Simulation summary

formula  space group  case  functional  remark  result
ScNi4Co  F-43m  -  DFT (PBEsol)  -  volume per atom 12 A^3/atom
BaFeNiP2  F222  -  hybrid DFT (HSE06)  doubtful: the cell isn't fully relaxed  theoretical bandgap energy 0.0 eV
RbCrSe2  R-3m  spins 90° spiral  DFT (PBEsol)  -  largest local spin magnetic moment μ_spin 2.874 Bohr magnetons; ΔE relative to the FM-initialised state 60.65 meV per Cr atom
OsIn3  P42/mnm  -  DFT (r2SCAN)  -  heat of formation -0.1 eV/atom
RbLiMoO4  P31c  (0001)-plane biaxial strain: +0.5%  hybrid DFT (HSE06)  -  theoretical bandgap energy 6.2 eV
Nb4MoSi3C8  P3m1  (0001)-plane biaxial strain: +1.6%, cell clamped out of plane  SOGGA  doubtful: the average over energy may be far from the value at the Fermi level itself, and can even change the other way  DOS near EF (about ±0.4 eV) 0.470 states/eV per atom
Cs2CaMn2Te4  C2/m  -  DFT (r2SCAN)  not the ground state  total magnetic moment per atom 1.1 μ_B/atom
Pt2PbGa2  P63/mmc  -  hybrid DFT (HSE06)  without LO-TO splitting  highest-frequency Γ mode without LO–TO splitting 193 cm⁻¹